- amorphous SiO$_{2}$ surface with an OH density of 4.1 nm⁻², reaction Mo(CO)6 → Mo(CO)5* + CO at a full inhibitor layer of 1,2,4-triazole (bound by triazole + OH* → C2H2N3* + H2O; 3.4 per nm²), 1.45 nm² cell, gas at 10 Pa: transition-state theory on r2SCAN+rVV10 (remark: not checked against measurements; one patch of a glass that a learned potential made; the slab has a lower form; with estimated vibrations) log10 of the prefactor of the reaction from the adsorbed state in s⁻¹ (250 °C) 12.1, log10 of the rate constant of the reaction from the adsorbed state in s⁻¹ (250 °C) -5.0
- O(2×2)/Ru(0001) surface with hcp-site O at 1/4 ML coverage, C atom (bonded to 3 C and Ru; one of 2 alike) of intact adsorbed Ru(EtCp)2, coverage 0.99 per nm²: PBEsol ΔSCF on r2SCAN+rVV10 geometries (remark: its lab check passed, but had no case like this; the hole is probably overscreened in this small cell) core-level C 1s binding energy (from the Fermi level, calibrated to one measured line) 284.83 eV
- clean Cu(111), ordered monolayer of the sulfonic acid C18H38O3S (R-SO3H → RSO3* + ½ H2, R = octadecyl), 4.55 molecules per nm², 1 per cell: r2SCAN+rVV10 on rev-vdW-DF2 geometries (remark: not checked against measurements) reaction energy per molecule (from the uncoated surface and the gas, negative if favourable) -2.76 eV, work function of the uncoated surface 4.96 eV
- glassy InGaZnO$_{4}$, Ga atom (bonded to 4 O; 3.11 Å from the defect) at interstitial H (charge -1; as H on metal; nearest metals In at 1.8 Å, In at 1.9 Å, Ga at 3.1 Å, Ga at 3.2 Å and Zn at 3.4 Å): HSE06 on r2SCAN geometries (remark: such values missed their lab check; a learned potential made the glass; usually not the lowest form at this charge; includes a lasting rearrangement of the glass) quadrupole coupling C_Q of ⁷¹Ga -14.0 MHz
- O-covered Mo(110) (0.50 ML, threefold sites, 2×1), surface Mo atom (bonded to 2 O, H and 10 Mo, and to C of the adsorbate; 1.1 Å below the adsorbate-free surface's top heavy atom) beside intact adsorbed MgCp2, coverage 0.89 per nm²: r2SCAN+rVV10 (remark: partly dissociated, with a bond stretched by over 18%) shortest bond length Mo-O 2.05 Å, longest bond length Mo-O 2.11 Å, bond length Mo-H 2.12 Å, shortest bond length Mo-Mo 2.56 Å, longest bond length Mo-Mo 3.19 Å, bond length Mo-C (to the adsorbate) 2.53 Å
- amorphous mixed oxide of indium, gallium and zinc in the atomic proportions 1:2:1, Ga atom (bonded to 4 O at 1.80 to 1.85 Å) (the higher in coupling of 2 such), defect-free, quenched sample 3: r2SCAN with semicore states (remark: such values missed their lab check; a learned potential made the glass) quadrupole coupling C_Q of ⁷¹Ga -10.7 MHz
- (2×1)-reconstructed Si(100) surface with each dimer atom capped by a single F, etch step (*Ge)(*Si)SiF2 + F2(g) → (*Ge)SiF3 + *SiF (F2 breaking the Si-Si back bond; once the site has reacted with 1 F2; Ge in place of one of the site's Si neighbours), 1.18 nm² cell: rev-vdW-DF2//r2SCAN+rVV10 (remark: not checked against measurements) reaction energy (from the separated reactants to the product) -7.03 eV, reaction energy (from the separated reactants to the product, at the best site found) -7.38 eV
- unsupported (100) nanosheet comprising 8 cationic layers of t-HfO$_{2}$ (P42/nmc), indexed on a 3.6 × 3.6 × 5.2 Å cell, with 3 HCl taken up on each face per 37 Å² cell: r2SCAN+rVV10 (remark: not checked against measurements; some molecules are loosely bound and turn easily; sensitive to the arrangement of H) magnitude of the difference between its faces' vacuum levels 0.00 eV
- hydroxylated α-Al$_{2}$O$_{3}$(0001) with a bridging OH density of 15.3 nm⁻², band of the O-H stretch of OH bonded to two Al (the higher in wavenumber of 2 such; 3 modes per cell) at the reacting site before the step O-H* + MoCl5 → O-MoCl4* + HCl, 1.4 nm² cell: PBEsol (remark: such values missed their lab check in r2SCAN+rVV10) harmonic wavenumber (intensity-weighted mean) 3757 cm-1
- aqueous GeH$_{3}$-SiH$_{3}$ + F⁻ reaction (Ge–Si cleavage, SiGe cluster model), 3 further explicit waters, etchant at 1 mol/L, an alternative to the lowest path found, direct path with no adduct: ωB97M-V/SMD//B3LYP-D4 (remark: this method missed its lab check; ωB97M-V's barriers for Ge and SiGe are far above those from measured etch rates) Gibbs energy barrier at 25 °C (largest rise from the reactants or any minimum reached first) 177.1 kJ/mol
- gas-phase ion-pair formation e⁻ + AlMe2(O2CH) → AlMe(O2CH)⁺ + CH3⁻ + e⁻: r2SCAN-D4//ωB97X-D3(BJ) (remark: not checked against measurements) thermochemical threshold energy at 0 K 10.00 eV
- amorphous gallium zinc oxide with an atomic Ga:Zn ratio of 2:1, 13 non-hydroxyl O atoms (those within 4 Å of the defect) at interstitial H (charge -1; as a hydroxyl; nearest metals Ga at 2.4 Å, Zn at 2.4 Å, Ga at 2.7 Å, Ga at 2.9 Å and Ga at 2.9 Å): r2SCAN (remark: not checked against measurements; a learned potential made the glass; metals trap two of the electrons, and in HSE06 such forms are almost never as stable as charge +1; includes a lasting rearrangement of the glass; without the cell's charged background, about 0.2 eV higher per unit of positive charge) mean initial-state O 1s binding-energy shift (relative to the same atoms without the defect) 0.04 eV